Calculations on an isolated neutral C–Mg atom pair (lowest electronic state found) with scalar-relativistic r²SCAN yield a HOMO eigenvalue at an interatomic distance of 0.07 Å of -9.84 eV, a HOMO eigenvalue at an interatomic distance of 0.1 Å of -9.48 eV, a HOMO eigenvalue at an interatomic distance of 0.125 Å of -9.34 eV, a HOMO eigenvalue at an interatomic distance of 0.15 Å of -9.25 eV, a HOMO eigenvalue at an interatomic distance of 0.2 Å of -9.04 eV and a HOMO eigenvalue at an interatomic distance of 0.25 Å of -6.06 eV.

Calculations on an isolated neutral Sr–Pb atom pair (lowest electronic state found) with scalar-relativistic r²SCAN yield a HOMO eigenvalue at an interatomic distance of 0.8 Å of -3.92 eV, a HOMO eigenvalue at an interatomic distance of 0.9 Å of -3.88 eV, a HOMO eigenvalue at an interatomic distance of 1 Å of -3.89 eV, a HOMO eigenvalue at an interatomic distance of 1.1 Å of -3.87 eV, a HOMO eigenvalue at an interatomic distance of 1.2 Å of -3.79 eV and a HOMO eigenvalue at an interatomic distance of 1.3 Å of -3.69 eV.

Calculations on an isolated neutral Mg–Fe atom pair (lowest electronic state found) with scalar-relativistic r²SCAN yield a HOMO eigenvalue at an interatomic distance of 0.45 Å of -7.03 eV, a HOMO eigenvalue at an interatomic distance of 0.5 Å of -7.25 eV, a HOMO eigenvalue at an interatomic distance of 0.6 Å of -6.94 eV, a HOMO eigenvalue at an interatomic distance of 0.7 Å of -6.04 eV, a HOMO eigenvalue at an interatomic distance of 0.8 Å of -4.60 eV and a HOMO eigenvalue at an interatomic distance of 0.9 Å of -3.30 eV.

Calculations on an isolated neutral Rh–Pd atom pair (lowest electronic state found) with scalar-relativistic r²SCAN yield a HOMO eigenvalue at an interatomic distance of 0.35 Å of -4.63 eV, a HOMO eigenvalue at an interatomic distance of 0.4 Å of -4.32 eV, a HOMO eigenvalue at an interatomic distance of 0.45 Å of -4.37 eV, a HOMO eigenvalue at an interatomic distance of 0.5 Å of -4.80 eV, a HOMO eigenvalue at an interatomic distance of 0.6 Å of -4.70 eV and a HOMO eigenvalue at an interatomic distance of 0.7 Å of -4.60 eV.

Calculations on an isolated neutral He–F atom pair (lowest electronic state found) with scalar-relativistic r²SCAN yield a HOMO eigenvalue at an interatomic distance of 1.2 Å of -9.63 eV, a HOMO eigenvalue at an interatomic distance of 1.3 Å of -10.33 eV, a HOMO eigenvalue at an interatomic distance of 1.4 Å of -10.38 eV, a HOMO eigenvalue at an interatomic distance of 1.5 Å of -10.45 eV, a HOMO eigenvalue at an interatomic distance of 1.6 Å of -10.52 eV and a HOMO eigenvalue at an interatomic distance of 1.8 Å of -10.63 eV.

With scalar-relativistic r²SCAN, we obtain for an isolated neutral Pd–Ag atom pair (lowest electronic state found) a HOMO eigenvalue at an interatomic distance of 0.35 Å of -4.83 eV, a HOMO eigenvalue at an interatomic distance of 0.4 Å of -5.23 eV, a HOMO eigenvalue at an interatomic distance of 0.45 Å of -4.53 eV, a HOMO eigenvalue at an interatomic distance of 0.5 Å of -5.64 eV, a HOMO eigenvalue at an interatomic distance of 0.6 Å of -5.18 eV and a HOMO eigenvalue at an interatomic distance of 0.7 Å of -5.60 eV.

With scalar-relativistic r²SCAN, we obtain for an isolated neutral F–Ni atom pair (lowest electronic state found) a HOMO eigenvalue at an interatomic distance of 0.125 Å of -7.64 eV, a HOMO eigenvalue at an interatomic distance of 0.15 Å of -7.82 eV, a HOMO eigenvalue at an interatomic distance of 0.2 Å of -7.20 eV, a HOMO eigenvalue at an interatomic distance of 0.25 Å of -6.01 eV, a HOMO eigenvalue at an interatomic distance of 0.3 Å of -5.22 eV and a HOMO eigenvalue at an interatomic distance of 0.35 Å of -6.26 eV.

Calculations on an isolated pair of neutral Cl and Rh atoms (lowest electronic state found) with scalar-relativistic r²SCAN yield a HOMO eigenvalue at an interatomic distance of 2 Å of -5.34 eV.